First-principles data

r2SCAN+rVV10 gives the band of the torsion of CH3 bonded to N (mixed with the Hf-N stretch of N bonded to two C and Hf; one mode per cell) at the reacting site after the step N-H* + Hf(NEtMe)4 → N-Hf(NEtMe)3* + HNEtMe on alpha-cristobalite SiO2 (101) surface carrying 4.9 × 10¹⁴ NH2/cm² (computational cell 1.6 nm² in area) (remark: such values missed their lab check in r2SCAN+rVV10; one of several forms of this termination; the product may have lower forms) a harmonic vibrational frequency of 304 1/cm and a harmonic frequency ω of the deuterated analog (D for H) of 251 1/cm.

rev-vdW-DF2 predicts that the band of the antisymmetric N-H stretch of weakly hydrogen-bonded NH2 bonded to Si (4 modes per cell) at the reacting site before the step N-H* + HfCl4 → N-HfCl3* + HCl on (0001) face of beta-Si3N4 carrying 6.0 NH2 sites and 6.0 NH sites per nm² (computational cell 1.5 nm² in area) (remark: such values missed their lab check in r2SCAN+rVV10) has a mean harmonic wavenumber weighted by IR intensity of 3491 1/cm.

RPBE gives a molybdenum–hydrogen defect pair (Mo_W–H_i) in 2H-tungsten diselenide in #194 (2H polytype, at the measured lattice, charge +1, Cs symmetry, local vibrational mode: the 2nd highest of 3 found about its light atoms) a harmonic frequency of 1349 1/cm.

rev-vdW-DF2 gives the band of the C-C stretch of CH3 bonded to C (mixed with the C-C stretch of CH2 bonded to C and Si; one mode per cell) at the reacting site after the step O-H* + Si(nPr)Cl3 → O-Si(nPr)Cl2* + HCl on hydroxyl-terminated α-Al2O3(0001) (15.3 μ-OH/nm²) (computational cell 1.4 nm² in area) (remark: such values missed their lab check in r2SCAN+rVV10; the product may have lower forms) a harmonic vibrational frequency of 1024 1/cm.

DFT (PBEsol) gives the band of the bend of OH bonded to Mo (mixed with the torsion of OH bonded to Mo; one mode per cell) at the reacting site after the step O-MoO2Cl* + H2O → O-MoO2(OH)* + HCl (earlier: MoO2Cl2 binds at O-H and loses Cl as HCl) on a-InGaZnO4 surface at a coverage of 6.9 OH/nm² (computational cell 1.2 nm² in area) (remark: such values missed their lab check in r2SCAN+rVV10; one small patch, and a learned potential made the glass; the product may have lower forms) a harmonic vibrational frequency of 1180 1/cm.

rev-vdW-DF2 predicts that the band of the twist of GeH2 bonded to Ge and Si (mixed with the wag of GeH2 bonded to Ge and Si; one mode per cell) at the reacting site after the step Ge2H6(g) → Ge2H5* + H* (at the two atoms of one dimer (bare Si and bare Si)) on otherwise H-covered Si(001)-2×1 (2.4 nm² cell) (remark: the product may have lower forms) has a harmonic vibrational frequency of 623 1/cm.

HSE06 at r2SCAN's lattice gives a boron–magnesium defect pair (B_Al–Mg_Al) in wurtzite aluminum nitride in #186 (charge 0, Cs symmetry, local vibrational mode: the highest of 3, mainly a stretch of N-B) a harmonic frequency of 1089 1/cm.

r2SCAN meta-GGA predicts that an iron–lithium defect pair (Fe_Ga–Li_i) in hexagonal gallium nitride (charge 0, Cs symmetry, local vibrational mode: the 5th highest of 6, mostly of atoms other than the defect's Li, in a phonon gap) (remark: its lab check passed, but had no case like this) has a harmonic frequency of 472 1/cm and a vibrational frequency in the harmonic approximation with lithium-6 rather than lithium-7 in the defect centre of 472 1/cm.

rev-vdW-DF2 predicts that the band of the antisymmetric N-C stretch of CH3 bonded to N (mixed with the rock of CH3 bonded to N; the higher in wavenumber of 2 such; 2 modes per cell) at the reacting site after the step Hf(NMe2)4 → Hf(NMe2)3* + NMe2* on p(2×2)-O on Ru(0001) at a quarter monolayer in hcp hollows (computational cell 1.0 nm² in area) (remark: such values missed their lab check in r2SCAN+rVV10; the product may have lower forms) has a mean harmonic wavenumber weighted by IR intensity of 1130 1/cm.

r2SCAN+rVV10 predicts that the band of the bend of SiH bonded to three Si (2 modes per cell) at the reacting site before the step Cl* + H* → HCl(g) (at the two atoms of one dimer (Si-Cl and Si-H)) on otherwise clean Si0.75Ge0.25(001)-2×1 (computational cell 2.4 nm² in area) has a mean harmonic wavenumber weighted by IR intensity of 622 1/cm and a harmonic frequency ω of the deuterated analog (D for H) of 457 1/cm.

rev-vdW-DF2 predicts that the band of the bend of OH bonded to three La (the highest in wavenumber of 4 such; one mode per cell) at the reacting site after the step O-H* + O-HfCl3* → (O)2HfCl2* + HCl (earlier: HfCl4 binds at O-H and loses Cl as HCl) on hydroxylated hexagonal La2O3(0001), with 10.0 OH per nm² (1.2 nm² cell) (remark: such values missed their lab check in r2SCAN+rVV10; one of several forms of this termination; the product may have lower forms) has a harmonic vibrational frequency of 870 1/cm.

RPBE at r2SCAN's lattice predicts that a hydrogen–hydrogen defect pair (H_i–H_i) in rhombohedral lanthanum aluminate in #167 (charge +2, Ci symmetry, local vibrational mode: the 3rd highest of 5, shared by the defect's H and H) has a harmonic frequency of 1134 1/cm.

r2SCAN+rVV10 gives the band of the symmetric N-C stretch of CH3 bonded to N (the higher in wavenumber of 2 such; 3 modes per cell) at the reacting site after the step Hf(NMe2)4 → Hf(NMe2)3* + NMe2* on bare buckled-dimer Ge(100)-p(2×2) surface (computational cell 1.3 nm² in area) (remark: the product may have lower forms) a mean harmonic wavenumber weighted by IR intensity of 956 1/cm and a harmonic frequency ω of the deuterated analog (D for H) of 827 1/cm.

HSE06 at r2SCAN's lattice gives a carbon–silicon defect pair (C_O–Si_Hf) in ordered Hf0.5Zr0.5O2 in #7 (polar orthorhombic phase, Hf and Zr in alternate (001) planes, charge -2, at a 4-fold site of O, C1 symmetry, local vibrational mode: the 3rd highest of 3) (remark: its lab check passed, but had no case like this; the structure may be metastable in r2SCAN; may lie within the host's longitudinal optical band) a harmonic frequency of 804 1/cm.

DFT (PBEsol) predicts that the band of the symmetric Rh-C stretch of CH bonded to two C and Rh (mixed with the skeletal bend at CH bonded to two C and Rh; 2 modes per cell) at the reacting site before the step C5H5* + H* → CpH (earlier: CpH dissociates at a bond to H) on bare (111)-oriented Rh (computational cell 1.0 nm² in area) (remark: such values missed their lab check in r2SCAN+rVV10) has a mean harmonic wavenumber weighted by IR intensity of 374 1/cm.

r2SCAN+rVV10 gives a gain peak (mostly the C-H stretch of CH2 bonded to C and N) in the infrared difference spectrum (after less before, reacting groups only, field normal to the surface, 20 cm-1 line width) of the step Si-H* + Hf(NEtMe)4 → Si-Hf(NEtMe)3* + HNEtMe on Si0.5Ge0.5(100)-(2×1), with one H on each dimer atom (1.2 nm² cell) (remark: one random arrangement of the alloy; the product may have lower forms) a harmonic vibrational frequency of 2945 1/cm.

PBEsol at r2SCAN's lattice gives a silicon–silicon defect pair (Si_Hf–Si_Hf) in ferroelectric orthorhombic hafnium oxide (charge -2, C1 symmetry, local vibrational mode: the highest of 7) (remark: its lab check passed, but had no case like this) a harmonic frequency of 921 1/cm.

DFT (PBEsol) gives carbon substituting for sulfur in 2H-tungsten disulfide in #194 (2H polytype, at the measured lattice, charge -1, C3v symmetry, local vibrational mode: the 2nd highest of 2) a harmonic frequency of 611 1/cm.

r2SCAN+rVV10 gives the band of the antisymmetric Mo-N stretch of NH2 bonded to two Mo (one mode per cell) at the reacting site after the step NH3 → NH2* + H* (NH3 dissociates at a bond to H) on Mo(110), with half a layer of O in threefold hollows (2×1) (1.1 nm² cell) (remark: such values missed their lab check in r2SCAN+rVV10; the product may have lower forms) a harmonic vibrational frequency of 368 1/cm and a harmonic frequency ω of the deuterated analog (D for H) of 346 1/cm.

DFT (PBEsol) predicts that the band of the S-H stretch of weakly hydrogen-bonded SH bonded to three Zn (one mode per cell) at the reacting site before the step S-H* + HfCl4 → S-HfCl3* + HCl on mixed adlayer of H2S, SH and H on sphalerite-structure ZnS(110), formed by adsorbing one molecule per top-layer Zn and dissociating a third of the molecules (computational cell 1.2 nm² in area) has a harmonic vibrational frequency of 2395 1/cm.

rev-vdW-DF2 predicts that the band of the Ga-N stretch of N bonded to two C and Ga (mixed with the skeletal bend at N bonded to two C and Ga; the higher in wavenumber of 2 such; one mode per cell) at the reacting site after the step SiMe3(NMe2) → SiMe3* + NMe2* on bare GaAs(110) (1.4 nm² cell) (remark: the product may have lower forms) has a harmonic vibrational frequency of 519 1/cm.

r2SCAN+rVV10 gives a gain peak (mostly the symmetric C-H stretch of CH3 bonded to Pt) in the infrared difference spectrum (after less before, reacting groups only, field normal to the surface, 20 cm-1 line width) of the step Pt(MeCp)Me3 → C9H15Pt* + H* (Pt(MeCp)Me3 dissociates at a C-H bond of the ring's methyl) on bare (111)-oriented Ir (computational cell 1.0 nm² in area) (remark: such values missed their lab check in r2SCAN+rVV10; the product may have lower forms) a harmonic vibrational frequency of 3017 1/cm.